Q: What does DFT-PBEsol give for BaH4O2Br2 (C2/m) (in the unit cell of SrH4O2Br2)?
A: The ⟨dNN⟩ is 1.422 Å and the average Ba-site bond length (2 nearest neighbors) is 2.552 Å.

Task: estimate the DD-RSH-CAM result for C2H6Cd (P21/c).
Answer: calculated energy band gap 6.32 eV

Task: estimate the DFT-PBEsol result for Na6H4ClF (C2/m).
Answer: isotropic shear modulus μ (Hill approximation) 17.45 GPa, modulus of elasticity (Hill average) 42.60 GPa, polycrystalline Poisson's ratio ν (Hill average) 0.221, aggregate compressional wave velocity VP 5.209 km s⁻¹ and transverse elastic wave velocity in the polycrystal 3.119 km s⁻¹

Task: estimate the B1WC result for K2PbCd2Te4 (C2/m) (+2% uniaxial strain along [100]).
Answer: calculated energy band gap 1.79 eV

Q: What does DFT-r2SCAN give for SnZrO3 (Amm2) ((010) biaxial strain, ε∥ = +1%, ε⊥ = 0)?
A: The hole effective mass mh* harmonically averaged over directions is 0.600 m_0, the elastic strain energy is 1.972 meV per atom and the ⟨σ∥⟩ (tension positive) is 2.513 GPa.

Q: What does PET-OMat-S+D3(BJ) (machine-learned potential) give for Ca3GeO (Imma) (uniaxially strained by +2% along [100], zero transverse strain)?
A: The elastic strain energy is 3.219 meV per atom and the uniaxial normal stress (compression negative) is 2.459 GPa.

Q: What does DFT-PBEsol give for WIr2Co (I4/mmm) (+−+− spin arrangement)?
A: The ⟨dNN⟩ is 2.667 Å.

Task: estimate the DFT-HSE06 result for SrZrSbPO8 (Cm) (in the unit cell of SrZrSbAsO8).
Answer: calculated lowest direct band-gap energy E_dir 4.773 eV

Q: What does optB88-vdW give for B2 MgO (under 16 GPa)?
A: The conduction-band effective mass is 0.29 m_0.

Task: estimate the DFT-PBEsol result for NbMo3CN3 (P3m1) (+2.4% (0001) biaxial strain).
Answer: near-Fermi-level density of states (DOS, window half-width ≈ 0.2 eV) 0.356 states/eV per atom, elastic strain energy 23.04 meV per atom and ⟨σ∥⟩ (tension positive) 15.04 GPa

Q: What does PET-OMat-S (machine-learned potential) give for Sc2Pt2Al (Immm) (remark: without LO-TO splitting)?
A: The ω_max(Γ) is 357 1/cm.

Q: What does DFT-r2SCAN give for MnPb2 (I4/mcm) (on the lattice of MnSn2)?
A: The near-Fermi-level density of states (DOS, window half-width ≈ 0.4 eV) is 0.626 states/eV per atom, the spin polarisation near the Fermi level is -37.54 % and the largest local magnetic moment (spin contribution) is 3.825 μ_B.

Task: estimate the r2SCAN+D3(BJ) result for C4H16B5NO11 (P1) (+1.5% (001) biaxial strain) (remark: doubtful: the cell isn't fully relaxed).
Answer: calculated energy band gap 6.13 eV

Experiment gives unstrained Co2MnGa (L21, Fm-3m) an ordered moment of 3 μB (for Mn).
Task: estimate the WC result for L21 Co2MnGa (+2.4% (001) biaxial strain).
Answer: near-Fermi-level density of states (DOS, window half-width ≈ 0.2 eV) 0.607 states/eV per atom, average band velocity magnitude at EF 1.842 10⁵ m/s, spin polarisation near the Fermi level 71.61 % and largest local magnetic moment (spin contribution) 2.617 μ_B

Q: What does DFT-r2SCAN give for InGa5Al2As8 (C2) (under 1.5 GPa)?
A: The hole effective mass mh* harmonically averaged over directions is 0.168 m_0.

Q: What does AM05 give for Cr3Ge (Pm-3n) (+1% [111] uniaxial strain)?
A: The V/N is 11.6 A^3/atom.